Computed values

crystal & symmetry & theory & result \\
\hline
Sr4BiSbO & Cmcm & r2SCAN & avg. distance from Sb to its 9 NNs 3.502 Å \\
Hf4Ti8BiSb3 & Cm & r2SCAN & avg. distance from Sb to its 9 NNs 2.906 Å; avg. distance from Bi to its 9 NNs 2.934 Å \\